Computed values

compound, theory, remark, reaction enthalpy at 298 K [eV]
reaction TiF4(g) + 4/3 Si3H8(g) → TiSi2(s) + 2 SiF2(g) + 16/3 H2(g), ωB97M(2) with measured sublimation enthalpies and rev-vdW-DF2's formation energy of the solid, the same calculation in ωB97M-V missed its lab check, 0.39